DFT results

Q: What does harmonic transition-state theory on RPBE//rev-vdW-DF2 give for the reaction MoCp(CO)2(NO)* → MoCp(CO)2* + NO* on Mo(110) precovered with 11.4 H per nm² (1.75 nm² cell) (remark: only an estimate, as no saddle converged; may be too fast, as any rise to the separated fragments isn't counted)?
A: The log10(sr) at 300 °C, with sr the reactive sticking coefficient without blocking by the layer is 0.0.